Computed values

Formula  Symmetry  Functional  Remark  Formation energy [eV/atom]  experiment
SrAlGeH  P3m1, trigonal  PET-OMAD-S (machine-learned potential)  -  -0.54  -
RbKTe  F-43m, cubic  PET-OMAD-S (machine-learned potential)  -  -0.99  -
InBPSb  P3m1, trigonal  RPBE  -  0.14  -
Zr4CN3  P4/mmm, tetragonal  PBEsol  -  -1.71  -
zinc-blende ZnTe  -  LDA  -  -0.38  formation enthalpy -28.1 kcal/mol (298 K)
NiCuAl2  P4/mmm, tetragonal  r2SCAN  -  -0.47  -
HfW3Al2C2  P3m1, trigonal  r2SCAN  -  -0.22  -
LiZnF3  Pm-3m  PBE  -  -2.36  -
WGeSi  Fdd2  r2SCAN  -  0.09  -
ordered Sc0.5In0.5N  R-3m, rhombohedral  PBEsol  -  -0.94  -
TlInS2-III  P63/mmc  r2SCAN  doubtful: it includes the strain energy of another functional's geometry  -0.71  -
YTe  P-6m2, hexagonal  PBE  -  -1.31  -
GaBP2  R3m, rhombohedral  PBE+D3(BJ)  -  -0.16  -
ZrTa2C3  P-3m1, trigonal  r²SCAN+rVV10  doubtful: it includes the strain energy of another functional's geometry  -0.88  -
In2Ni  I4/mcm, tetragonal  LDA  -  -0.12  -
La3PbTe4  Pm-3m  PET-OMAD-S (machine-learned potential)  -  -1.13  -
ScYAlN3  P3m1, trigonal  PW91  -  -1.50  -
Hf2AlNbN4  I-4m2, tetragonal  SevenNet-l3i5 (machine-learned potential)  -  -1.30  -
TaMo2  I4/mmm  LDA  doubtful: it includes the strain energy of another functional's geometry  -0.17  -
TiTa2C3  I4/mmm, tetragonal  PBEsol  -  -0.81  -
TiSi2C3  I-4m2, tetragonal  PET-OMAD-S (machine-learned potential)  -  -0.11  -
Na2HgI4  P-42m, tetragonal  PET-OMat-S+D3(BJ) (machine-learned potential)  doubtful: it relaxed to a cell whose proportions differ from the given one's by over 8%  -1.05  -
ZnSe  Fm-3m, cubic  PBEsol  -  -0.41  ZnSe (stilleite, F-43m): formation enthalpy -39.1 kcal/mol (298 K)
LiAuGe  P63/mmc  PBEsol  -  -0.40  -